Computed values

compound & space group & case & theory & remark & concentration of defects at which the phonon thermal conductivity at 300 K falls by 10% [cm^-3] & concentration of defects at which the phonon thermal conductivity at 300 K falls by 50% [cm^-3] \\
\hline
cubic BAs & F-43m & interstitial Al, charge +1, no free-carrier scattering & PBEsol (partly with r2SCAN force constants) + T-matrix and Boltzmann transport & the same calculation in r2SCAN missed its lab check on dopants that give free carriers; rough, as its electronic state depends on the k-points; the force constants are rough & 3.5e+17 & 3.9e+18 \\